Computed values

[r2SCAN] Y10PN (space group P2/m), +2% biaxial strain in the (001) plane: near-Fermi-level density of states (DOS, window half-width ≈ 0.4 eV) = 1.250 states/eV per atom, strain energy per atom = 8.733 meV atom⁻¹, average in-plane stress (tensile positive) = 2.199 GPa
[PET-OMAD-S+D3(BJ) (machine-learned potential)] Ga₂SeS (space group R3m), -1% biaxial strain in the (0001) plane: strain energy per atom = 2.017 meV atom⁻¹, average in-plane stress (tensile positive) = -1.470 GPa
[LDA] Mo₃N₂ (space group R-3m): formation enthalpy = -0.7 eV/atom
[PBEsol] cubic double perovskite TaAlSr₂O₆: lowest q = 0 optical phonon frequency ν_opt (minus sign if imaginary) = -48.97 cm⁻¹, average high-frequency dielectric constant = 4.386, polarization-averaged long-wavelength refractive index = 2.094, refractive index difference ne − no = 0.000
[PBEsol] Ta₂O₅ (space group Pmmn), +2% uniaxial strain along [001]: maximum zone-centre vibrational frequency of the computational cell = 988.4 cm⁻¹, strain energy per atom = 5.163 meV atom⁻¹, longitudinal stress in uniaxial tension (+) or compression (−) = 5.593 GPa
[r2SCAN] RbKSe (space group F-43m): formation enthalpy = -1.3 eV/atom
[PBEsol] Sc₆Sb₂PS₃ (space group C2/m): mean atomic volume = 20 Å³/atom
[HSE06] Sc₄PSe₃ (space group Pm-3m), +1% biaxial strain in the (111) plane: lowest q = 0 optical phonon frequency ν_opt (minus sign if imaginary) = 78.99 cm⁻¹
[HISS] MnCrNb₂ (space group Fm-3m), +1% uniaxial strain along [001]: mean atomic volume = 14 Å³/atom
[r2SCAN] Y5Pb2O12 (space group C2/m), on the lattice of Y5Ge2O12: calculated band-gap energy = 0.0 eV
[B3LYP] AlIn₄Sb₅ (space group Imm2): calculated band-gap energy = 0.7 eV
[PBEsol+DMFT] ScFe₂WN (space group P4/mmm): maximum dynamically screened moment of a d shell in the paramagnetic state = 1.395 μB, maximum instantaneous local moment of a d shell = 2.162 μB, mass enhancement factor = 2.733
[PBEsol] Al₂Ag₂Se₂TeS (space group P1): lowest q = 0 optical phonon frequency ν_opt (minus sign if imaginary) = 22.75 cm⁻¹
[r2SCAN] SrBa₂Cl₆ (space group P-62m): mean atomic volume = 28 Å³/atom
[SOGGA] BaTa2O6 (space group Pbam): mean atomic volume = 14 Å³/atom
[r2SCAN] VCa₃O₄ (space group Cmmm) (remark: not the ground state): maximum zone-centre vibrational frequency of the computational cell = 514.6 cm⁻¹, largest on-site spin moment = 2.430 μB
[PET-MAD-S 1.6 (machine-learned potential)] In2GaAlSe4 (space group C2), +3% biaxial strain in the (001) plane (remark: doubtful: it relaxed to a cell whose proportions differ from the given one's by over 8%): strain energy per atom = 6.516 meV atom⁻¹, average in-plane stress (tensile positive) = 1.133 GPa
[r2SCAN] TiSc₄O₈ (space group C2/m): min. O–1NN distance = 1.977 Å, distance from oxygen to the furthest atom in its first coordination sphere = 2.386 Å
[PBEsol] HfCs₂F₆ (space group Fm-3m): ε(0) = 8
[optB88-vdW] Pd5GaP (space group P4/mmm): formation enthalpy = -0.5 eV/atom
[PBEsol] ZnCdMgTe₃ (space group Cm): direction-averaged hole mass mh (harmonic mean) = 0.258 mₑ, G_VRH = 15.43 GPa, Young's modulus (Voigt–Reuss–Hill average) = 41.22 GPa, νH = 0.336, aggregate compressional wave velocity VP = 3.498 km s⁻¹
[HISS] SnPb₃Se₄ (space group R-3m), -3% biaxial strain in the (0001) plane: mean atomic volume = 28 Å³/atom
[rVV10] PtHf₃Se₈ (space group P-3m1), +1.6% biaxial strain in the (0001) plane (remark: without LO-TO splitting): highest phonon wavenumber at q = 0 (without LO–TO splitting) = 214 cm⁻¹
[PBEsol] Ga3PAs2 (space group I4/mmm): mean atomic volume = 18 Å³/atom